Simulation summary

Ga₂NP [P3m1, No. 156] / PET-OMat-S (machine-learned potential) / formation energy: -0.21 eV/atom
VS₂ [Pa3̄, No. 205], biaxially strained by +1% in the (001) plane / revPBE / largest spin moment on one atom: 1.608 μB
Cd₂Li₂NSb [R3m, No. 160] / DFT-PBEsol / density of states within about 0.2 eV of the Fermi level: 0.202 states/eV per atom
cubic CdRbCl₃ [Pm3̄m, No. 221] / DFT-PBE / Poisson's ratio (Hill average): 0.311 / longitudinal speed of sound in a polycrystal: 3.744 km/s / transverse speed of sound in a polycrystal: 1.960 km/s / elastic Debye temperature: 211.9 K
MoS₂, sheet, +1.6% in-plane biaxial strain / REBO (force field) / energy relative to the unstrained cell: 9.005 meV/atom / mean in-plane stress, positive in tension: 3.021 N/m
BiSr₆Na₂SbO₁₂ [R3̄, No. 148] / DFT-PBE / lattice constant a: 9.973 Å / lattice constant c: 11.81 Å / density: 5.361 g/cm³ / mean distance to the nearest neighbour: 2.231 Å
siderite (FeCO₃) [R3̄c, No. 167], biaxially strained by +0.8% in the (0001) plane / LAK / density of states within about 0.2 eV of the Fermi level: 0.798 states/eV per atom / spin polarisation near the Fermi level: -100 % / largest spin moment on one atom: 3.691 μB; vs observed: unstrained FeCO3 (calcite type, R-3c): ordered moment 5 μB (for Fe, neutron diffraction)
ZnGaInO₄ [R3m, No. 160] / DFT-PBEsol / volume: 11.6 Å³/atom
Ta₂O₅ [Cmmm, No. 65], biaxially strained by -1.5% in the (001) plane / DFT-PBE / hole mass (harmonic mean over directions): 2.198 m_e / energy relative to the unstrained cell: 12.20 meV/atom / mean in-plane stress, positive in tension: -9.176 GPa
Cu₆ZrHfB [P4mm, No. 99] / DFT-PBE / density: 8.922 g/cm³ / mean distance to the nearest neighbour: 2.387 Å / lattice constant a: 3.736 Å / lattice constant c: 8.826 Å / mean distance from the Cu site to its first shell of neighbours: 2.654 Å
NbTa₃HfC₅ [Imm2, No. 44], biaxially strained by -0.75% in the (001) plane / DFT-PBE / lattice constant a: 3.164 Å / lattice constant b: 4.476 Å / lattice constant c: 16.01 Å / density: 12.81 g/cm³ / mean distance to the nearest neighbour: 2.232 Å / shortest distance from Nb to its first shell of neighbours: 2.238 Å
Re3B [Cmcm], -2.25% biaxial strain in the (001) plane, other dimensions held / DFT-PBE / density of states within about 0.2 eV of the Fermi level: 0.548 states/eV per atom